rhombohedral AlF3, F-site As; r2SCAN; distance from the As atom to its nearest neighbour, F (charge +1) 2.33 Å; displacement of the As atom from the lattice site (charge +1) 1.20 Å; distance from the As atom to its nearest neighbour, Al (charge 0) 2.36 Å; displacement of the As atom from the lattice site (charge 0) 0.99 Å; distance from the As atom to its nearest neighbour, Al (charge -1) 2.30 Å; displacement of the As atom from the lattice site (charge -1) 0.94 Å
rutile MgF2 (P42/mnm), interstitial As; HSE06; distance from the As atom to its nearest neighbour, F (charge +5) 1.73 Å; distance from the As atom to its nearest neighbour, F (charge +3) 1.82 Å; distance from the As atom to its nearest neighbour, F (charge +2) 1.89 Å; distance from the As atom to its nearest neighbour, F (charge +1) 1.95 Å; distance from the As atom to its nearest neighbour, F (charge 0) 2.02 Å; distance from the As atom to its nearest neighbour, F (charge -1) 1.90 Å
cubic CaF2 (Fm-3m), F-site As; HSE06; distance from the As atom to its nearest neighbour, F (charge +2) 1.89 Å; displacement of the As atom from the lattice site (charge +2) 1.72 Å; distance from the As atom to its nearest neighbour, F (charge +1) 2.09 Å; displacement of the As atom from the lattice site (charge +1) 1.57 Å; distance from the As atom to its nearest neighbour, F (charge 0) 2.15 Å; displacement of the As atom from the lattice site (charge 0) 1.67 Å